r2SCAN+rVV10 run on (110)-oriented α-PdCl₂, top Pd atom (originally bonded to 4 Cl) carrying 1 N2H4, 1.55 nm² cell finished: QTAIM charge of the Pd atom = 0.69 e, total Bader charge of the ligands = 0.34 e, outward shift of the Pd atom = 1.08 Å, bond length from the Pd atom to its nearest bonded surface atom = 2.33 Å, number of remaining Pd–surface bonds = 3
r²SCAN run on GaAl7N8 [Cm], Pd on Al's site, an ordered alloy, on the 2a site with 4 N neighbours at a mean 1.90 Å finished: Bader charge on Pd for defect charge state q = +2 = 0.99 e, Bader charge on Pd for defect charge state q = +1 = 0.87 e, Bader charge on Pd for defect charge state q = 0 = 0.75 e, Bader charge on Pd for defect charge state q = -1 = 0.54 e, Bader charge on Pd for defect charge state q = -2 = 0.17 e, Bader charge on Pd for defect charge state q = -3 = -0.30 e